LAK on r2SCAN geometries predicts that an O atom (bonded to 1 In, 1 Ga and 1 Zn; 3.53 Å from the defect) at interstitial H (charge -1; as a hydroxyl; nearest metals Zn at 2.6 Å, Zn at 2.6 Å, In at 2.7 Å, Ga at 2.8 Å and Ga at 3.1 Å) in amorphous InGaZnO4 of low density (4.75 g/cm³) (remark: such values missed their lab check; a learned potential made the glass; metals trap two of the electrons, and in HSE06 such forms are almost never as stable as charge +1; the sign means little, as η is near 1) has a ¹⁷O quadrupole coupling C_Q (eQV_zz/h) of -4.30 MHz.